perovskite modification of BaTiO3, (001)-oriented film under +2% biaxial strain, Amm2 phase, pseudocubic axes with a ≤ b; PBEsol on r2SCAN+rVV10 geometries (remark: not checked against measurements); average Born effective charge of Ba along the a axis: 2.83 e; average Z*bb(Ba): 2.83 e; avg. Ba Born effective charge (BEC, cc component): 2.73 e; average Born effective charge of Ti along the a axis: 5.49 e; average Z*bb(Ti): 5.50 e; avg. Ti Born effective charge (BEC, cc component): 6.80 e
Ba-substituted perovskite SrTiO3 (3 Ba on Sr sites per 4 formula units), lowest arrangement found, (001) film clamped to the lattice of SrVO3, space group P4mm, pseudocubic axes a ≤ b; PBEsol on r2SCAN+rVV10 geometries (remark: not checked against measurements; functionals give different forms of the perovskite cell; for one orientation of the dopants); average Born effective charge of Ba along the a axis: 2.76 e; average Z*bb(Ba): 2.76 e; avg. Ba Born effective charge (BEC, cc component): 2.94 e; average Born effective charge of Sr along the a axis: 2.55 e; average Z*bb(Sr): 2.55 e; avg. Sr Born effective charge (BEC, cc component): 2.74 e
perovskite BaTiO3, (001) film clamped to the lattice of SrVO3, space group P4mm, pseudocubic axes a ≤ b; PBEsol on r2SCAN+rVV10 geometries (remark: not checked against measurements); average Born effective charge of Ba along the a axis: 2.76 e; average Z*bb(Ba): 2.76 e; avg. Ba Born effective charge (BEC, cc component): 2.98 e; average Born effective charge of Ti along the a axis: 6.77 e; average Z*bb(Ti): 6.77 e; avg. Ti Born effective charge (BEC, cc component): 4.24 e
8-formula-unit perovskite BaTiO3 cell containing 2 Al in place of Ti and 1 vacant O site, lowest-energy config. found, stress = 0, SG P4mm, pseudocubic a ≤ b ≤ c; PBEsol on r2SCAN+rVV10 geometries (remark: not checked against measurements); average Born effective charge of Ba along the a axis: 2.68 e; average Z*bb(Ba): 2.68 e; avg. Ba Born effective charge (BEC, cc component): 2.96 e; average Born effective charge of Ti along the a axis: 6.45 e; average Z*bb(Ti): 6.45 e; avg. Ti Born effective charge (BEC, cc component): 5.52 e